Crystal & Space group & System & Theory & Remark & Result & measured \\
\hline
Ga$_{3}$Al$_{2}$As$_{3}$P$_{2}$ & Cm & - & HSE06 & - & V/N 21.9 Å³/atom & - \\
Sc3Hf2ZrRu6 & Immm & - & r²SCAN & - & Hf–neighbour distance averaged over the 8 closest atoms 2.781 angstrom & - \\
Ba3MgN & Pm-3m & - & HSE06 & - & VRH Poisson's ratio 0.233; polycrystalline longitudinal sound velocity 3.562 km/s; polycrystalline shear wave velocity 2.102 km/s; elastic Debye temperature θ$_{D}$ 209.0 K & - \\
La$_{2}$Sc$_{3}$P$_{4}$As & Imm2 & - & LDA & - & DOS within ~0.2 eV of E$_{F}$ 0.136 states/eV per atom & - \\
4H-SnS$_{2}$ & - & under biaxial strain of -1% in the (0001) plane & HSE06+D3(BJ) & - & calculated minimum direct band gap 2.425 eV & unstrained SnS2 (CdI2 type, P-3m1): smallest direct gap = 2.88 eV (single crystal, forbidden direct transitions, optical absorption) \\
Ag2Al2SeS3 & C2 & - & r²SCAN & doubtful & directionally averaged hole effective mass (harmonic mean) 1.161 m_0 & - \\
Zn$_{2}$Cd$_{2}$SSe$_{2}$Te & Amm2 & - & PBEsol & - & formation energy from the elements -0.54 eV atom⁻¹ & - \\
Ti$_{2}$Mo & P4/mmm & - & MACE-MPA-0 (machine-learned potential) & - & V/N 16.4 Å³/atom & - \\
La2AuSi & Amm2 & - & r2SCAN+SOC & - & DOS within ~0.2 eV of E$_{F}$ 0.764 states/eV per atom; mean Fermi velocity ⟨v$_{F}$⟩ 2.647 10⁵ m/s & - \\
NaCd2InSe2S2 & Fmm2 & - & PBEsol & - & polycrystalline longitudinal sound velocity 3.636 km/s; polycrystalline shear wave velocity 1.635 km/s; elastic Debye temperature θ$_{D}$ 182.7 K & - \\
NaNbTe2 & P-6m2 & - & SCAN0 & - & calculated minimum direct band gap 1.996 eV & - \\
Ta$_{3}$N$_{2}$S & P6$_{3}$/mmc & - & MS1 & - & V/N 12.1 Å³/atom & - \\
Sr$_{2}$Pd$_{2}$Mn$_{2}$SiGe$_{3}$ & C2 & - & HSE06 & - & total magnetic moment per atom 0.82 μ_B/atom & - \\
FrAgS & Cmcm & - & PET-MAD-S 1.6+D3(BJ) (machine-learned potential) & - & formation energy from the elements -0.73 eV atom⁻¹ & - \\
Sc$_{3}$As$_{2}$ & R$\bar{3}$m & - & HSE12s & - & DOS within ~0.2 eV of E$_{F}$ 0.627 states/eV per atom & - \\
La$_{2}$Ru$_{3}$Co & R$\bar{3}$m & - & BEEF-vdW & - & total magnetic moment per atom 0.13 μ_B/atom & - \\
Al8NP7 & P-4m2 & - & r2SCAN+D4 & - & directionally averaged hole effective mass (harmonic mean) 0.497 m_0 & - \\
HfTi$_{5}$Fe$_{4}$Ni$_{2}$ & I4/mmm & - & r²SCAN & - & calculated energy band gap 0.00 eV & - \\
CuAlSeS & Pm & - & r2SCAN+D4 & - & effective mass of electrons 0.69 m_0 & - \\
Co3Ga2Ge2 & Immm & - & r2SCAN+rVV10 & - & DOS within ~0.2 eV of E$_{F}$ 0.465 states/eV per atom & - \\
In$_{2}$S$_{2}$Se & Imm2 & - & r²SCAN & - & directionally averaged hole effective mass (harmonic mean) 1.018 m_0 & - \\
RbVI$_{3}$ & P6$_{3}$/mmc & - & PBEsol & not the ground state; without LO-TO splitting & maximum zone-center phonon frequency (no LO-TO splitting) 245 1/cm & - \\
ZnAl$_{2}$S$_{4}$ & R$\bar{3}$m & - & rVV10 & - & formation energy from the elements -1.07 eV atom⁻¹ & - \\
ScHfZn$_{4}$ & P4/mmm & - & PBEsol & - & bulk modulus 97 GPa & - \\